Simulation summary

a parallel bilayer of SnSe2 in AbC AbC stacking, sites lettered from the bottom, anions in capitals by HSE06 on r²SCAN+rVV10 geometries (remark: not checked against measurements) => calculated band gap 1.35 eV
Mo(110), with half a layer of O in threefold hollows (2×1), Cl atom (in Cl3Hf; bonded to Hf) of the adsorbed product of the step HfCl4 → HfCl3* + Cl*, coverage 0.89 per nm² by r²SCAN+rVV10 (remark: the product may have lower forms) => bond length Cl-Hf 2.33 Å, height above the adsorbate-free surface's top heavy atom 3.6 Å
MoN (space group Pnma), bound H–vacancy pair, with the vacancy on the Mo site,, H next to 1 N by PBEsol on rescaled r²SCAN geometries (remark: not checked against measurements) => binding energy of interstitial H to the vacancy (positive if they attract, without zero-point energy) 1.50 eV, binding energy of interstitial H to the vacancy (positive if they attract, with zero-point energy from r2SCAN) 1.45 eV
inward diffusion of C at the Ru(0001) surface, 1.7 C atoms/nm², from its most stable site on the surface to that up to 2.15 Å deep by r²SCAN+rVV10 + harmonic transition-state theory on rescaled rev-vdW-DF2 geometries and vibrations => log10 of the rate constant in s⁻¹ (200 °C) -5.1, log10 of the rate constant in s⁻¹ (300 °C) -2.0, log10 of the rate constant in s⁻¹ (400 °C) 0.2
gaseous Ta(NtBu)Br, name: bromo(tert-butylimido)tantalum by ωB97X-D3(BJ) (remark: a ground state's spin is unsure) => Ta-N distance 1.738 Å, Ta-Br distance 2.446 Å, Br-Ta-N angle 120 degrees
am-Ga$_{2}$O$_{3}$, Ga atom (bonded to 5 O and 1 H; to 5 O without the defect; 2.06 Å from the defect) at interstitial H (charge -1; as H on metal; nearest metals Ga at 1.6 Å, Ga at 2.1 Å, Ga at 2.8 Å, Ga at 2.8 Å and Ga at 3.5 Å) by r2SCAN meta-GGA (remark: such values missed their lab check; a learned potential made the glass; usually not the lowest form at this charge) => quadrupole coupling C_Q of ⁷¹Ga 9.9 MHz, field-gradient asymmetry η 0.89
M-phase (P21/c) ZrO$_{2}$ ($\bar{1}$11) film with 6 layers of metal ions and vacuum on both sides, bare, doped with 2 N for O and 1 O vacancy per 44 Å² cell, dopants in the outermost cation layer by r²SCAN+rVV10 (remark: not checked against measurements; the k-mesh can miss a band edge) => ionisation energy (face near the dopants) 5.85 eV, ionisation energy (far face) 6.75 eV, electron affinity (face near the dopants) 2.05 eV, electron affinity (far face) 2.95 eV, calculated band gap (counting any surface states) 3.80 eV
aqueous Si-Sn scission with OH⁻ as the etching species (SiH$_{2}$(OH)-SnH$_{3}$ cluster for SiGeSn), 3 further explicit waters, etchant at 1 mol/L, an alternative to the lowest path found, direct path with no adduct by PBE0-D3(BJ)/SMD//B3LYP-D4 (remark: this method missed its lab check) => Gibbs energy barrier at 25 °C (largest rise from the reactants or any minimum reached first) 60.7 kJ/mol
4H-SiC, nearest-neighbor H$_{i}$–N$_{i}$ pair, 4H polytype, charge +1, spin 1/2, about Cs symmetry, nucleus: N with 1 C at 1.35 Å and 2 Si at 1.75 to 1.77 Å, part of the defect and with the most spin by DD-PBE0 on HSE06 geometries => isotropic ¹⁴N hyperfine coupling a 14.9 MHz, axial ¹⁴N hyperfine coupling b (A∥ = a + 2b) 23.5 MHz, quadrupole coupling eQVzz/h of ¹⁴N -1.21 MHz, net spin on the atom (in its Voronoi cell) 0.436 electrons
the gas-phase dissociation InFI2 → InI2 + F by r²SCAN-D4//ωB97X-D3(BJ) (remark: not checked against measurements) => bond dissociation energy at 0 K 4.39 eV
Si(100)-(2×1):H with one H per dimer atom, reaction Si-H* + B2H6 → Si-B2H5* + H2, 1.18 nm² cell by r²SCAN+rVV10 (remark: other bonds change too) => length of the new B-Si bond in the product 2.16 Å
reactant complex of the gas-phase reaction Hf(CH3O)3Cp + HOSiH2OSiH2OH → Hf(OSiH2OSiH2OH)(CH3O)2Cp + CH3OH, singlet; path: direct proton transfer from the second OH; second reactant: a molecular model of a pair of neighbouring silanols; surface modeled: silica by r²SCAN-D4//ωB97X-D3(BJ) (remark: not checked against measurements) => enthalpy at 298 K relative to the separated reactants -68.3 kJ/mol
amorphous In-Zn oxide (In:Zn = 2:1), Zn atom (bonded to 4 O; 2.66 Å from the defect) at interstitial H (charge -1; as a hydroxyl; nearest metals In at 2.6 Å, Zn at 2.7 Å, In at 2.7 Å, In at 2.7 Å and Zn at 2.8 Å) by LAK on r²SCAN geometries (remark: such values missed their lab check; a learned potential made the glass; it may ionize in a larger cell; metals trap two of the electrons, and in HSE06 such forms are almost never as stable as charge +1) => quadrupole coupling C_Q of ⁶⁷Zn 32.0 MHz
the gas-phase dissociative electron attachment e⁻ + Ru(CO) → Ru⁻ + CO by r²SCAN-D4//ωB97X-D3(BJ) (remark: not checked against measurements; an atom's spin-orbit lowering may be too small) => thermochemical threshold energy at 0 K 1.58 eV
zinc-blende GaSb (space group F-43m), C on Ga's site, charge +1, no free-carrier scattering, 1e20 defects/cm³ by HSE06 (partly with r²SCAN force constants) + T-matrix and Boltzmann transport (remark: the same calculation in r2SCAN missed its lab check on dopants that give free carriers; the defect's scattering is probably a little low) => reduction of the lattice thermal conductivity at 300 K 30 %, added thermal resistivity at 300 K 10 m K/kW
S vacancy near the interface of an amorphous Al$_{2}$O$_{3}$ layer on a MoS$_{2}$ monolayer, 1.5 Å into the monolayer MoS2 from interface 2, at a site bonded to 3 Mo by HSE06+D3(BJ) (remark: one site in one model; this method missed its lab check) => isotropic Mo-95 hyperfine coupling of the atom with the most spin (charge state -2) 35.4 MHz